Simulation summary

formula & case & theory & remark & shortest bond length O-Al [Å] & longest bond length O-Al [Å] & bond length O-Ga (to the adsorbate) [Å] \\
\hline
bare a-Al$_{2}$O$_{3}$ surface & surface O atom (bonded to 2 Al, and to Ga of the adsorbate; level with the adsorbate-free surface's top heavy atom) beside intact adsorbed GaMe3, adsorbate coverage of 0.90 per nm² & r²SCAN+rVV10 & one small patch, and a learned potential made the glass; partly dissociated, with a bond stretched by over 18%; at best metastable, as a reacted form is lower & 1.78 & 1.83 & 1.91 \\